unfunctionalized MgO(100), ordered monolayer of the thiol C12H26S (R-SH → RS* + H*, R = dodecyl, H* on a surface anion), molecular coverage 3.79 nm⁻², 1 per periodic cell by r2SCAN+rVV10 on rev-vdW-DF2 geometries (remark: this kind of calculation missed its lab check; such changes were mostly too negative; protons moved, so the layer isn't quite the equation's product) → change in work function after coating, taken as the vacuum-level step with band bending neglected -1.07 eV
clean Ru(10-10) surface after uptake of 2.2 F atoms/nm², reaction F(g) → F(surface), 0.92 nm² slab cell by r2SCAN+rVV10 (remark: this method missed its lab check; not fully relaxed; r2SCAN+rVV10's magnetism here may be an artefact) → integral reaction energy at this coverage, averaged from zero coverage -4.43 eV
the reaction CCHCHC(O)CCHCHC* → CCHCHCO* + CCHCHC* on Pt(111) by harmonic transition-state theory on r2SCAN+rVV10//rev-vdW-DF2 (remark: the same calculation in rev-vdW-DF2 missed its lab check on barriers) → log10(k_f/s⁻¹) at 200 °C 4.4, log10(k_f/s⁻¹) at 300 °C 5.9, log10(k_f/s⁻¹) at 400 °C 7.0, log10 of the site-normalized backward rate constant in s⁻¹ at unit coverages, 300 °C 0.2
Si4O5N2 film on the Si(001) substrate, O atom (bonded to 3 Si at 1.73 to 1.84 Å; 4.6 Å from the defect's centre; 0.7 Å into the amorphous Si4O5N2 from the interface) at an O vacancy (charge +1; spin moment 1 μB; 4.7 Å into the amorphous Si4O5N2 from the interface) in a stack by PBEsol ΔSCF on HSE06 geometries (remark: atoms' shifts narrowly missed their lab check; one small model of the interface; the mean of any spin-split line; atoms move off their sites; a bond of the stack has broken) → ΔBE (O 1s, same atom, with defect minus without) 2.05 eV
reaction Ir(C2H4)2(acac)* → Ir(CH3C(O)CC(CH3)O)(C2H4)2* + H* on Ir(211) precovered with 7.7 NH per nm², 1.82 nm² cell, acac: acetylacetonate by harmonic transition-state theory on optB88-vdW//rev-vdW-DF2 (remark: the same calculation in rev-vdW-DF2 missed its lab check on clean surfaces' barriers; the barrier may be far too high, as the path may not begin at the reactant's lowest pose; may be too fast, as any rise to the separated fragments isn't counted) → log10(k_f/s⁻¹) at 200 °C -8.9, log10(k_f/s⁻¹) at 300 °C -5.3, log10(k_f/s⁻¹) at 400 °C -2.8, base-10 logarithm of the reaction probability per incident gas molecule at 300 °C, if not blocked by the layer -9.6
bare Rh(111), ordered monolayer of the phosphonic acid C11H26NO3P (R-PO(OH)2 → RPO3H* + ½ H2, R = 11-aminoundecyl), 4.6 molecules per nm², 2 per cell by r2SCAN+rVV10 on rev-vdW-DF2 geometries (remark: not checked against measurements) → energy of reaction per attached molecule starting from the unfunctionalised substrate and the gas (negative if downhill) -2.70 eV, Φ_bare 5.25 eV
clean (100)-oriented TiN surface, C atom (in C2H6N; bonded to 3 H and N; one of 2 alike) of the adsorbed product of the step SiH(NMe2)3 → SiH(NMe2)2* + NMe2*, surface coverage 0.86 nm⁻² by r2SCAN on r2SCAN+rVV10 geometries (remark: the program warned about the relaxation's electronic state; the product may have lower forms; the hole is probably overscreened in this small cell) → QTAIM charge of C in the presence of the core hole, including the hole's charge -0.75 e, Bader electrons gained by the adsorbate upon core-hole creation (overestimates the charge transfer) 0.53
amorphous oxide of In and Ga in the atomic ratio 2:1, In atom (bonded to 6 O at 2.13 to 2.29 Å), sample 6, generated by quenching, no defect introduced by r2SCAN with semicore states (remark: such values missed their lab check, which had only other elements; a learned potential made the glass) → QCC C_Q for In-115 -109 MHz
bare, unpassivated (001) surface of the C54 polymorph of TiSi2, Se atom (in HSe; bonded to H, and to Si and Ti of the surface) of reacted H2Se (split into HSe (on Si and Ti) and H (on Si and Ti)), surface coverage 0.64 nm⁻² by r2SCAN ΔSCF on r2SCAN+rVV10 geometries (remark: its lab check passed, but had no case like this; the thin slab distorts; the surface is metastable, as it has a lower form; its calibration, in a metal, may not carry over; other products may be lower) → Se 3d5/2 BE (vs. E_F, one-point calibration to experiment) 54.85 eV
solid Na4(C8H6F6NO)4 (C8H6F6NO has SMILES C=CCN=C(C=C([O-])C(F)(F)F)C(F)(F)F), molecular crystal, space group P21/c, 4 formula units per primitive cell, an ordered model of a disordered crystal by rev-vdW-DF2 → mean distance between bonded sodium and fluorine atoms 2.582 Å, mean distance between bonded sodium and nitrogen atoms 2.425 Å, mean distance between bonded sodium and oxygen atoms 2.372 Å, mean bridged Na···Na interatomic distance 3.419 Å, closest approach of fluorine and hydrogen atoms in different molecules 2.35 Å, closest approach of carbon and hydrogen atoms in different molecules 2.67 Å
gaseous MoCl5(py), name: pentachloro(pyridine)molybdenum by G0W0@ωB97X-D3(BJ)//ωB97X-D3(BJ) (remark: not checked against measurements) → binding energy of occupied level 19, counted from the highest, with levels of like energy grouped 14.3 eV, binding energy of occupied level 20, counted from the highest, with levels of like energy grouped 15.0 eV, binding energy of occupied level 21, counted from the highest, with levels of like energy grouped 15.6 eV, binding energy of occupied level 22, counted from the highest, with levels of like energy grouped 15.9 eV, binding energy of occupied level 23, counted from the highest, with levels of like energy grouped 17.1 eV, binding energy of occupied level 24, counted from the highest, with levels of like energy grouped 17.3 eV
TaP in I41md, #109, freestanding 1.14 nm (001) film, 8 atomic planes, different top and bottom terminations (top: Ta), ordered array of 9 F adatoms per nm² on the upper surface, at 300 K, current flow in the better-conducting in-plane ⟨100⟩ direction by DFT-r2SCAN (remark: not checked against measurements; for the clean film: magnetic here, unlike the bulk, perhaps spuriously; for the clean film: functionals differ widely on its moments) → ballistic conductance relative to the clean film along the same crystal direction 1.43
amorphous In-Zn oxide (In:Zn = 1:2), hydroxyl's H at interstitial H (charge +1) by LAK on r2SCAN geometries (remark: such values missed their lab check, which had only other elements; a learned potential made the glass; some sites aren't minima in HSE06; some sites include a lasting rearrangement of the glass) → ²H C_Q magnitude (mean of the 9 sites on O bonded to 1 In and 2 Zn) 0.256 MHz, ⟨abs(C_Q)⟩ of ²H over 6 sites whose O is bonded to 3 Zn 0.180 MHz
gaseous Ti(OMe)4(AsH3), name: (arsine)tetramethoxotitanium by binary-encounter-Bethe (BEB) theory on Hartree-Fock orbitals with an ωB97M-V threshold (remark: not checked against measurements) → total electron-impact ionization cross section at the peak 24.7 Å², energy of the electron-impact ionisation cross-section maximum 81 eV
amorphous In-Ga oxide (In:Ga = 1:2), In atom (with a share of the trapped electrons; neighbours O at 2.14, 2.18, 2.25 and 2.31 Å; nearest metal Ga at 2.71 Å; 1.82 Å from the defect) at an O vacancy (charge 0; the missing O was bonded to 1 In and 2 Ga; nearest metals Ga at 1.7 Å, In at 1.8 Å, Ga at 2.4 Å, Ga at 3.4 Å and Ga at 3.4 Å) by DFT-r2SCAN (remark: a learned potential made the glass; it may ionize in a larger cell) → n_s(defect) − n_s(no defect) within the same atom's sphere 0.18
B interstitial at the coincidence-lattice interface between Si-terminated CoSi2(111) and Ru(0001), area per solute 0.86 nm², surface cell ratio 7:13, relative rotation 5.2°, residual Ru strain 2% / 2% by DFT-r2SCAN (remark: not checked against measurements; an idealized interface, with no sites tried inside the Ru; it's nearly two separate defects in one place; it has slipped into the other material's first layer) → segregation energy from its most stable form, which pushes one Co off its site into an interstice, in bulk CoSi2 (negative if bound) (most stable site) -1.12 eV
amorphous In-Zn oxide (In:Zn = 1:3), O atom (neighbours Zn at 1.89 Å (which has 3 O), Zn at 2.06 Å (4 O), Zn at 2.06 Å (4 O), In at 2.25 Å (5 O); 1.57 Å from the defect) at an O vacancy (charge +2; the missing O was bonded to 1 In and 3 Zn; nearest metals Zn at 2.1 Å, Zn at 2.1 Å, In at 2.5 Å, Zn at 2.8 Å and In at 3.3 Å), 1 eV broadening, energy scale calibrated to ZnO's measured peak by LAK with a full core hole on r2SCAN geometries (remark: not checked against measurements; a learned potential made the glass) → O K-edge absorption cross section at the 1st of 4 peaks 1.19 Mb, O K-edge XAS intensity at the top of peak 2 of 4 (as a cross section) 0.74 Mb, oxygen K-edge X-ray absorption cross section at peak 3 of 4 0.44 Mb, O K-edge absorption cross section at the 4th of 4 peaks 0.47 Mb
otherwise adsorbate-free GaAs(110) surface, reaction CH3* + H* → CH4(g) (recombinative desorption) at two bonded surface atoms (Ga-CH3 and P-H), in-plane supercell area 1.35 nm² by r2SCAN+rVV10 → q_B(reacting P, TS) -0.74 e, q_B(reacting Ga, TS) 0.89 e, q_B(reacting H, TS) 0.05 e, q_B(reacting C, TS) -0.40 e
pristine Cu(111), N atom (bonded to 2 C and Ti, and to Cu of the surface; one of 2 alike) of intact adsorbed Ti(NMe2)4, surface coverage 0.67 nm⁻² by r2SCAN+rVV10 → d_min(N–C) 1.46 Å, maximum N–C bond length 1.47 Å, N–Ti bond length 2.01 Å, bond length between adsorbate N and surface Cu 2.12 Å, height h above the top non-H atom of the adsorbate-free slab 2.4 Å
gaseous Ni(EtCp)(HCOO) by ωB97X-D3(BJ) → dipole moment μ 1.57 D
diamond-cubic Ge in Fd-3m, As on Ge's site next to Bi on Ge's site, net spin 0 μB at charge +2 and 1 μB at charge +1 by DFT-HSE06 (remark: one charge is never the lowest (negative U); the pair isn't bound at some charges; such barriers missed their lab check, and real ones can be far lower) → classical activation energy for hole capture at charge +1, from the CC diagram 0.09 eV
amorphous oxide of Ga and Zn in the atomic ratio 1:5, H atom (neighbours Zn at 1.68 Å (which has 3 O), Zn at 1.68 Å (3 O); nearest O at 2.83 and 2.91 Å) at an O vacancy holding one H (charge 0; as H on metal; the missing O was bonded to 4 Zn; nearest metals Zn at 2.0 Å, Zn at 2.0 Å, Zn at 2.1 Å, Zn at 2.3 Å and Zn at 3.5 Å) by HSE06 on r2SCAN geometries (remark: a learned potential made the glass; it may ionize in a larger cell; this form is never the stable one in HSE06) → local s spin magnetization inside the PAW sphere 0.015 electrons
sinoite (Si2N2O), bismuth on the silicon site (BiSi), N↑ − N↓ equivalent to 0 μB at q = +1 and 1 μB at q = 0 by DFT-r2SCAN (remark: such energies were too low in their lab check) → vertical emission energy for radiative capture of an electron by the defect in charge state +1 3.42 eV, vertical photoionization energy for electron emission from charge state 0 5.43 eV, E_em for hole capture at q = 0 (vertical, if radiative) 0.20 eV, vertical photoionisation energy for hole release from charge state +1 2.21 eV
HfO2(-111) (monoclinic, hydroxylated, 2.3 terminal OH nm⁻² + 2.3 bridging OH nm⁻²), surface Hf atom (bonded to 6 O, and to N of the adsorbate; 1.8 Å below the adsorbate-free surface's top heavy atom; one of 2 alike) beside the adsorbed product of the step O-H* + Sn(NMe2)4 → O-Sn(NMe2)3* + HNMe2, surface coverage 0.76 nm⁻² by r2SCAN on r2SCAN+rVV10 geometries (remark: the product may have lower forms; less sure, as electrons probably drifted into a level that the hole pulls down) → QTAIM charge of Hf in the presence of the core hole, including the hole's charge 2.76 e
4H-SiC, magnesium-carbon pair (Mg_Si–C_i), 4H polytype, charge +1, Cs symmetry, local vibrational mode: the 2nd highest of 8 by RPBE at r2SCAN's lattice (remark: may lie within the host's longitudinal optical band) → harmonic wavenumber ν̃ 976 cm-1
wurtzite GaN, tungsten interstitial (W_i), charge +2, spin 1, about Cs symmetry, nucleus: Ga with 4 N at 1.91 to 2.00 Å, 2.86 Å from the atom with the most spin by r2SCAN on HSE06 geometries (remark: the sign means little, as η is near 1) → ⁶⁹Ga quadrupole coupling constant -22.9 MHz
the reaction SiH3Cl* → SiH2Cl* + H* on Co/Si-terminated CoSi(100) precovered with 2.6 acac per nm², 1.56 nm² cell, acac: acetylacetonate by harmonic transition-state theory on RPBE//rev-vdW-DF2 (remark: the barrier may be too high, as the path starts above the reactants' lowest state) → log10 of the site-normalized backward rate constant in s⁻¹ at unit coverages, 300 °C 5.0, base-10 logarithm of the reaction probability per incident gas molecule at 300 °C, if not blocked by the layer -11.6
single adatom of Co on Mo(110) with one quarter of its top-layer sites taken by Bi by r2SCAN+rVV10 (remark: not checked against measurements; a lower site may have been missed; the adatom is metastable, as it's lower once it enters or rearranges the surface; functionals disagree on its spin; the added element's arrangement is assumed) → hopping barrier along the easiest diffusion direction 0.934 eV
amorphous In-Ga-Zn oxide (In:Ga:Zn = 4:1:1), In atom (bonded to 6 O; 3.50 Å from the defect) at an O vacancy with one H 3.2 Å away (charge -1; as H on metal; the missing O was bonded to 2 In, 1 Ga and 1 Zn; the metals nearest to the vacant site are Ga at 1.5 Å, In at 1.9 Å, In at 2.1 Å, Ga at 3.7 Å and In at 3.8 Å) by DFT-r2SCAN (remark: not checked against measurements; a learned potential made the glass; it may ionize in a larger cell; metals trap two of the electrons, and in HSE06 such forms are almost never as stable as charge +1; includes a lasting rearrangement of the glass; without the cell's charged background, about 0.2 eV higher per unit of positive charge; with the core hole its sign may differ) → In 1s binding energy shift in the initial-state approximation, relative to the In mean in the pristine film -0.33 eV, ΔE_B(In 1s, initial state) with respect to the same site in the defect-free cell 0.11 eV
product complex of the gas-phase ligand exchange Co(tmeda)Cl2 + Zn(C2H5)2 → Co(tmeda)(C2H5)Cl + Zn(C2H5)Cl, quartet; tmeda: tetramethylethylenediamine by PW6B95-D3(BJ)//ωB97X-D3(BJ) (remark: not checked against measurements) → ΔH_298 with respect to the isolated reactants -45.5 kJ mol⁻¹
(2×1)-reconstructed Si(100) surface with one Si–NH2 and one Si–H per dimer, all Si–NH2 on the same side of the row, reacted C2H4 (inserted into a surface Si-Si bond), surface coverage 0.85 nm⁻² by r2SCAN on r2SCAN+rVV10 geometries (remark: other products may be lower) → adsorption-induced vacuum level shift ΔE_vac (relative to the surface without adsorbate) -0.24 eV
clean bixbyite In2O3(111) surface, etch step *OH + *OH → *O + H2O(g) (H2O forming from OH and a neighbouring OH; once the site has reacted with 2 HBr), A_cell = 1.78 nm² by r2SCAN+rVV10 (remark: the initial surface may have a lower form) → ΔZPE for the barrier (transition state minus initial state) -0.07 eV, zero-point correction to the reaction energy to the separated products -0.09 eV